- Co4NiPd3 in P-6m2: EAM (force field) atomic volume 12.7 Å³/atom
- ReFeP in Pnma: PBEsol+DMFT largest lasting magnetic moment of any d shell in the paramagnetic regime 0.132 μB, largest equal-time local magnetic moment of any d shell 1.645 μB, quasiparticle mass enhancement 1.209
- Ti2Fe3Ge2 in R3m, Pt substituting for Fe (site 2 of 3), 1 in 12: DFT (PBEsol) N(E) within ~0.4 eV of EF 0.829 states/eV per atom, near-EF spin polarization -39.76 %, total spin magnetic moment of the cell 4.795 μB, maximum site-projected spin moment 1.000 μB
- Li3In2 in R-3m, (10-11) face, slab thickness = 7.8 Å: PET-OMat-S (machine-learned potential) surface energy 0.66 J m⁻²